Simulation summary

DFT-PBEsol gives the (010) surface of SrCaHgAs2 [Cmc21] (17.0 Å film) a calculated smallest direct gap of 0.216 eV.
HSEsol predicts that a (100)-oriented surface of orthorhombic ordered Ga$_{0.5}$Al$_{0.5}$Sb [Pca2$_1$] (15.0-Å-thick slab) has a calculated smallest direct gap of 0.759 eV.
r²SCAN+D3(BJ)-ATM predicts that a free-standing 2D crystal of monoclinic BrRhTe [C2/m] (1-layer) has a calculated smallest direct gap of 1.320 eV.
HSE06+D3 gives a free-standing 2D crystal of β-As$_2$Te$_3$ [R$\bar{3}$m] (2L) a calculated smallest direct gap of 0.850 eV and a hole mass (harmonic mean over directions) of 0.260 m_e. In experiments on bulk As2Te3 (C2/m), the band gap is 1.0 eV (298 K).
HISS gives tetragonal ordered Sr$_{0.75}$Ca$_{0.25}$S [P4/mmm] a calculated smallest direct gap of 3.889 eV and a hole mass (harmonic mean over directions) of 0.542 m_e.
hybrid DFT (HSE06) gives a (110)-oriented surface of cubic AgBiSr$_2$ [Fm$\bar{3}$m] (5.6-Å-thick slab) a calculated smallest direct gap of 0.680 eV.
r²SCAN+rVV10 predicts that a (100)-oriented surface of tetragonal AlMg$_2$NaS$_4$ [I$\bar{4}$2m] (12.0-Å-thick slab) has a calculated smallest direct gap of 2.745 eV.
DFT-PBEsol gives monoclinic Bi$_3$CuO$_6$ [P2/m] a calculated smallest direct gap of 0.612 eV.